First-principles data

OH⁻-induced Ge–O bond breaking in the oxidized-SiGe model compound Ge(OH)<sub>3</sub>-OSiH<sub>3</sub> in water, 1 extra explicit H2O, etchant concentration 1 mol/L, stepwise via adduct by ωB97M-V/SMD//B3LYP-D4 (remark: this method missed its lab check; with so few waters the barrier may be far off) → effective activation Gibbs energy at 25 °C (maximum rise above the lowest preceding minimum, reactants included) 32.8 kJ mol⁻¹, decadic logarithm of the Eyring–Polanyi rate per bond in s⁻¹ at 25 °C with etchant at 1 mol dm⁻³ 7.0
aqueous SiF<sub>3</sub>-OSiH<sub>3</sub> + F⁻ reaction (Si–O cleavage, SiO<sub>2</sub> cluster model), 4 additional explicit waters, etchant concentration 1 mol/L, associative mechanism, alternative to the lowest-energy path located by ωB97M-V/SMD//B3LYP-D4 (remark: this method missed its lab check; rough, as a constrained structure stands in for a saddle) → effective activation Gibbs energy at 25 °C (maximum rise above the lowest preceding minimum, reactants included) 31.9 kJ mol⁻¹